Calculated properties

Compound; Space group; Case; Theory; Remark; Energy difference ΔE with respect to the P3m1 ordered configuration [meV/atom]
TiNbVN3; P-6m2, hexagonal; P-6m2 order with 14% unlike pairs; MS2; doubtful: it includes the strain energy of another functional's geometry; 1.325
YScInN3; P-3m1, trigonal; P-3m1 order with 33% unlike pairs; LAK; doubtful: it includes the strain energy of another functional's geometry; 0.438